Calculated properties

When the gas-phase ion-pair formation e⁻ + GeMe3Et → GeMe3⁺ + C2H5⁻ + e⁻ is calculated with PBE0-D3(BJ)//ωB97X-D3(BJ) (remark: not checked against measurements), the 0 K thermochemical limit for the reaction is 9.80 eV.
We ran DFT (r2SCAN) on Ta solute at the (11-22)[1-100] symmetrical tilt grain boundary in hcp Ru (1 solute atom per 0.95 nm²) (remark: only its sign was checked against measurements; the host has moments that may be an artifact) and found that its Rice-Wang change in work of separation per solute atom, solute at its most stable site on either fracture surface (negative if embrittling) is -0.06 eV and its areal change in separation energy caused by the solute, for the most favorable site on either fracture surface is -0.01 J/m2.
We ran transition-state theory on optB88-vdW//r²SCAN+rVV10 (no better than guessing on published processes) on the initial uptake of MoOF4 with no inhibitor on a-WO3 vs. a-SiO2 substrate pair (the former modeling W native oxide with 4.1 OH/nm², the latter with 4.1 OH/nm²) (under 10 Pa of precursor) (remark: r2SCAN+rVV10 missed its lab check on sticking probabilities; first steps on ideal surfaces, not a film's selectivity; one patch of a glass that a learned potential made; the slab has a lower form; this approach missed its lab check on selectivity; uptake on oxidised W may be too high) and found that its log10 of the uptake rate on oxidised W over that on SiO2 at 250 °C is -0.1, its log10 of the uptake rate on oxidised W over that on SiO2 at 400 °C is 0.3 and its log10 of the uptake rate on oxidised W over that on SiO2 at 550 °C is 0.6.
We ran RPBE ΔSCF on r²SCAN+rVV10 geometries on a C atom (bonded to 2 H and 2 C) of intact adsorbed CpH on bare RuAl(110) (coverage 1.00 per nm²) (remark: not checked against measurements) and found that its core-level C 1s binding-energy shift (relative to C bonded to 2 H and 2 C in gaseous CpH, after adding the adsorbate-free surface's work function) is -1.92 eV.
When a B atom (bonded to 3 O of the surface) of the adsorbed product of the step O-H* + (O)2BCl* → (O)3B* + HCl (earlier: BCl3 binds at O-H and loses Cl as HCl, then the grafted group loses Cl as HCl to another O-H) on amorphous SiO2 with 4.1 OH groups/nm² (0.69 nm⁻² coverage) is calculated with HSE06 ΔSCF on r²SCAN+rVV10 geometries (remark: not checked against measurements; one small patch, and a learned potential made the glass; the surface is metastable, as it has a lower form; the product may have lower forms), the B 1s binding energy shift relative to B bonded to 3 Cl in gas-phase BCl3 is -0.99 eV.
When a Zn atom (neighbours O at 1.89, 1.94, 2.00 and 2.05 Å; nearest metal Zn at 2.86 Å; 2.51 Å from the defect) at interstitial H (charge 0; as H on metal; nearest metals Zn at 1.7 Å, Zn at 1.8 Å, Zn at 2.5 Å, Zn at 2.8 Å and Zn at 2.8 Å) in amorphous indium-zinc oxide (1:3 In:Zn) is calculated with HSE06 on r²SCAN geometries (remark: a learned potential made the glass; the structure isn't a minimum in HSE06; this form is never the stable one in HSE06), the integrated s spin density within the atom's PAW sphere is -0.002 electrons, the p spin population ρ_p inside the atom's PAW sphere is -0.002 electrons and the local d spin magnetization in the PAW sphere is 0.005 electrons.
When the molybdenum (111) surface with adsorbed AlCl (lateral cell area: 1.2 nm²) is calculated with optB88-vdW//rev-vdW-DF2 (remark: not checked against measurements), the average chemisorption or physisorption energy per adsorbate at 9.2 per nm², negative if bound is -3.01 eV, the average chemisorption or physisorption energy per adsorbate at 10.8 per nm², negative if bound is -2.85 eV and the average chemisorption or physisorption energy per adsorbate at 11.6 per nm², negative if bound is -2.66 eV.
When a single CO molecule on freestanding graphene with a pore formed by removing one six-carbon ring and capping each of the 6 edge atoms with one H is calculated with rev-vdW-DF2 on r²SCAN+rVV10 geometries (remark: r2SCAN+rVV10 missed its lab check on the few such cases measured), the adsorption energy E_ads in the physisorbed state (negative when bound) is -0.173 eV.
We ran rev-vdW-DF2 on a 3-atom Mo cluster on the bare m-HfO2(-111) surface (without surface reaction) (remark: the same calculation in r2SCAN+rVV10 missed its lab check; a much lower form may have been missed; the flat form isn't level) and found that its energy of the heaped or upright form less the flat-lying form is 1.26 eV.
When the reaction O-H* + MoCl5 → O-MoCl4* + HCl at a full inhibitor layer of acetylacetone (enol) (bound by Hacac + OH* → C5H7O2* + H2O; 3.6 per nm²), less one molecule per cell, on amorphous Al2O3 with 7.2 OH/nm² (surface cell area 1.11 nm², p = 10 Pa) is calculated with transition-state theory on HSE06-D3(BJ)//r²SCAN+rVV10 (remark: not checked against measurements; a product has no bond to the surface, and might desorb; a surface atom is drawn up, over an unknown barrier; from a constrained structure, not a true saddle; one patch of a glass that a learned potential made; the slab has a lower form; the top may be a constrained point on the way into the layer; with estimated vibrations), the log10 of the backward rate constant (s⁻¹) at 400 °C is -1.8.
We ran DFT (r2SCAN) on a Zn atom (bonded to 3 O; to 4 O without the defect; 1.82 Å from the defect) at an O vacancy (charge 0; the missing O was bonded to 4 Zn; nearest metals Zn at 1.7 Å, Zn at 1.8 Å, Zn at 2.0 Å, Zn at 2.1 Å and Zn at 2.8 Å) in In-Ga-Zn oxide (amorphous, 1:1:4 metal atomic ratio) (remark: not checked against measurements; a learned potential made the glass; with the core hole its sign may differ) and found that its Zn 1s XPS binding energy shift (initial-state approximation) referenced to the mean of all Zn sites in the defect-free film is 0.75 eV and its Zn 1s binding energy shift in the initial-state approximation, relative to the same atom without the defect is 0.73 eV.
When a surface Si atom (bonded to 3 Si, and to Nb of the adsorbate; 0.3 Å below the adsorbate-free surface's top heavy atom; one of 2 alike) beside reacted NbCl5 (split into Cl2Nb (on Si) and 3 × Cl (on Si)) on bare Si(100), with buckled dimers (p(2×2)) (coverage 0.85 per nm²) is calculated with HSE06 ΔSCF on r²SCAN+rVV10 geometries (remark: its lab check passed, but had no case like this; other products may be lower), the binding energy E_b of the silicon 2p3/2 level with respect to the vacuum level of the surface without adsorbates (calibrated to one measured line) is 103.94 eV and the Si 2p3/2 core-level shift with respect to the substrate line is -0.35 eV.